Simulation summary

monoclinic HfO$_{2}$ (P2$_{1}$/c), $\mathrm{Mg_{Hf}}$-$\mathrm{In_{Hf}}$ pair, most stable configuration of each charge state
functional: HSE06
remark: the pair may not be bound; its two charges lie on unlike sites or axes; not checked against measurements
(3−/−) CTL above the VBM: 1.76 eV
dε(-1/-3)/dP, referenced to the VBM: 12 meV/GPa
pressure coefficient of the (-1/-3) transition level relative to the conduction band, as depth below the CBM: -12 meV/GPa

zinc-blende GaP (F-43m), Ru on Ga's site, in its lowest form at each charge
functional: DD-r2SCAN
remark: not checked against measurements
(0/+) CTL above the VBM: 0.90 eV
dε(+1/0)/dP, referenced to the VBM: -5 meV/GPa
pressure coefficient of the (+1/0) transition level relative to the conduction band, as depth below the CBM: -13 meV/GPa

quartz (SiO$_{2}$) (P3$_{2}$21), $\mathrm{Zr_{Si}}$-$\mathrm{Al_{Si}}$ pair, most stable configuration of each charge state
functional: DD-r2SCAN
remark: the pair may not be bound; not checked against measurements
(−/0) CTL above the VBM: 3.39 eV
dε(0/-1)/dP, referenced to the VBM: 29 meV/GPa
pressure coefficient of the (0/-1) transition level relative to the conduction band, as depth below the CBM: 100 meV/GPa

single Ag interstitial in silicon-rich amorphous SiN:H with 13% H content, averaged over the lowest-energy site in each cell
functional: HSE06 on r2SCAN geometries
remark: not checked against measurements; the glass is a bond-switching model; charge or spin leaves the guest in some cells; inside a band
(+/2+) CTL above the VBM: -0.10 eV